Computed values

We ran RPBE on a single Cr adatom at an A step (with a square microfacet) of Au(111) (remark: the same calculation in r2SCAN+rVV10 missed its lab check on metal adatoms) and found that its adsorption energy at the step's foot, from the free atom (negative if bound) is -2.686 eV.

We ran DFT-PBEsol on an isolated Ir adatom at the B-type step (triangular microfacet) on Pt(111) (remark: the same calculation in r2SCAN+rVV10 missed its lab check on metal adatoms; functionals disagree on its spin) and found that its adsorption energy at the step's foot, from the free atom (negative if bound) is -6.657 eV.

We ran RPBE on a single Ti adatom at an A step (with a square microfacet) of Zr(0001) (remark: the same calculation in r2SCAN+rVV10 missed its lab check on metal adatoms; functionals disagree on its spin; the slab's magnetism may be an artefact) and found that its adsorption energy at the step's foot, from the free atom (negative if bound) is -4.297 eV.

When a single Sb adatom at an A step (with a square microfacet) of Os(0001) is calculated with r²SCAN+rVV10 (remark: not checked against measurements), the adsorption energy at the step's foot, from the free atom (negative if bound) is -5.862 eV.